Computed values

Task: estimate the HSE06 hybrid DFT result for AgSbF4 in P4/mmm.
Answer: computed band gap 3.1 eV

Task: estimate the optPBE-vdW result for CoRh3As4P4 in P1 (remark: doubtful: it includes the strain energy of another functional's geometry).
Answer: alloy formation enthalpy from the P21/c parent compounds RhAsP and CoAsP 12.40 meV per atom

Task: estimate the HSE06 hybrid DFT result for Rb2Hg4ScAlTe8 in P222.
Answer: crystal density 5.369 g/cm³, average distance from each atom to its closest neighbor 2.821 Å, a-axis length 7.248 Å, b lattice parameter 9.083 Å, cell parameter along the c axis 9.707 Å and mean Sc–neighbor distance (4 nearest neighbors) 2.801 Å

Q: What does PET-OMat-S (machine-learned potential) give for Y replacing Yb (9-fold site) in Yb5Ag3 in Fmmm (1 in 20) (remark: doubtful: it relaxed to a cell whose proportions differ from the given one's by over 8%)?
A: The energy of substitution is 0.0 eV.

Task: estimate the SevenNet-0 (machine-learned potential) result for Mn2Ni12InGa in I4/mmm.
Answer: cell volume per atom 12 A^3/atom

Task: estimate the DFT (PBEsol) result for As replacing P in trisilver phosphate in R3c (1 in 8).
Answer: energy of substitution 3.7 eV

Task: estimate the r2SCAN-L result for neutral antisite Th on the Os sublattice in ThOsSi3 in I4mm (25-atom cell).
Answer: density of states N(E) averaged over approximately EF ± 0.4 eV 0.509 states/eV per atom

Q: What does DFT (PBEsol) give for the (001) facet of CaSnF6 in Fm-3m (12.7 Å film)?
A: The valence band maximum below the vacuum level is 9.2 eV.

Q: What does HSE06 hybrid DFT give for Zn replacing Al in WAlO4 in C2/m (25% Zn)?
A: The computed largest gap near EF is 0.923 eV and the computed E_LUMO − E_HOMO is 0.000 eV.

Q: What does HSE06 hybrid DFT give for neutral interstitial H in TlMnAlF6 in P312 (27-atom cell, from the pure elements) (remark: doubtful: it includes the strain energy of another functional's geometry)?
A: The formation enthalpy is 2.1 eV.

Q: What does PBEsol+DMFT give for the (110) facet of SrLaCoH6 in F-43m (5.1 Å film)?
A: The highest long-lived on-site d-electron moment in the paramagnetic (PM) phase is 0.279 μB, the largest instantaneous d-electron local moment is 1.310 μB and the effective mass enhancement is 1.123.

Task: estimate the DFT (PBEsol) result for the (101) facet of HfVAu4 in P4/mmm (12.8 Å film).
Answer: electron work function 4.9 eV

Q: What does HSE06 hybrid DFT give for neutral antisite Hf on the Zr sublattice in a sheet of ordered Hf0.6Zr0.4Se2 (30-atom cell)?
A: The computed largest gap near EF is 1.090 eV and the computed E_LUMO − E_HOMO is 1.090 eV.

Q: What does HSE06 hybrid DFT give for a neutral missing O atom (next to 1 Te and 2 V) in NiTe2V2O10 in P-1 (30-atom cell, from the pure elements) (remark: doubtful: it includes the strain energy of another functional's geometry)?
A: The formation enthalpy is 3.1 eV.

Q: What does TM give for the (100) surface of IrAsTe in Pmn21 (5.9 Å film)?
A: The electron work function is 4.9 eV.

Q: What does r2SCAN meta-GGA give for the (10-11) facet of ZnBi2O6 in P-31m (9.7 Å film)?
A: The computed band gap is 0.5 eV.
Experiment gives ZnBi2O6 (P42/mnm) a band gap of 1.8 eV (approximate, n-type conductor).

Q: What does r2SCAN+D3(BJ) give for a neutral Y vacancy in Y2ZrO5 in C2/c (32-atom cell, from the pure elements)?
A: The formation enthalpy is 14.0 eV.

Task: estimate the r2SCAN meta-GGA result for Ba replacing La in rhombohedral lanthanum gallium oxide in R-3c (1 in 8).
Answer: energy of substitution 4.3 eV

Task: estimate the optB86b-vdW result for a neutral missing Sb atom in Ni2SnSb in P-6m2 (32-atom cell, from the pure elements) (remark: doubtful: it includes the strain energy of another functional's geometry).
Answer: formation enthalpy 2.7 eV

Task: estimate the r2SCANh result for Cu4Zn2Si2TeSe7 in Cc (middle pair).
Answer: computed largest gap near EF 1.639 eV and computed E_LUMO − E_HOMO 1.639 eV

Task: estimate the PET-OMat-S (machine-learned potential) result for the (110) facet of CrB-type HfAl (12.3 Å film).
Answer: specific surface energy 1.9 J m⁻²

Q: What does r2SCAN meta-GGA give for TiCu2 in P6/mmm?
A: The density of states N(E) averaged over approximately EF ± 0.2 eV is 0.652 states/eV per atom and the mean carrier speed at the Fermi energy is 4.335 10⁵ m/s.

Task: estimate the r2SCAN+rVV10 result for the (11-20) surface of CsHgTlCl6 in P312 (3.4 Å film).
Answer: valence band maximum below the vacuum level 7.6 eV

Task: estimate the DFT (PBEsol) result for CaGa2As2 in P6_3/mmc.
Answer: computed E_LUMO − E_HOMO 0.000 eV

Q: What does PBEsol+D3(BJ) give for a sheet of SbSeCl in R-3m (2 layers)?
A: The conduction band minimum below the vacuum level is 4.6 eV.

Q: What does DFT-LDA give for the (110) facet of Sc5CoAg4 in P4/mmm (4.6 Å film)?
A: The density of states N(E) averaged over approximately EF ± 0.2 eV is 0.983 states/eV per atom and the largest on-site spin moment is 0.001 μB.

Q: What does r2SCAN meta-GGA give for the (010) facet of Fe4Pd3Ni in C2/m (6.8 Å film)?
A: The electron work function is 4.2 eV.

Q: What does r2SCAN+SOC give for Sn replacing Nb in a sheet of PdNb2Te6 (1 in 6) (remark: doubtful)?
A: The electron work function is 4.8 eV.

Task: estimate the DFT (PBEsol) result for ordered Sr0.8Ca0.2Te in I4/mmm.
Answer: softest optical mode frequency at q = 0 (negative if unstable) 30.55 cm⁻¹

Task: estimate the v2-sregTM result for a neutral missing Zr atom in ordered Zr0.5Ti0.5Zn2 in F-43m (24-atom cell) (remark: doubtful).
Answer: M_tot per cell 7.205 μB

Q: What does r2SCAN+D4+SOC give for a neutral Ag vacancy (4-fold site) in La2Ag3Zn4In in P-4m2 (30-atom cell)?
A: The density of states N(E) averaged over approximately EF ± 0.4 eV is 0.655 states/eV per atom.

Q: What does mBEEF give for TiMo2CrC4 in Pmm2?
A: The density of states N(E) averaged over approximately EF ± 0.4 eV is 0.448 states/eV per atom, the spin polarization near EF is -3.00 % and the largest on-site spin moment is 0.435 μB.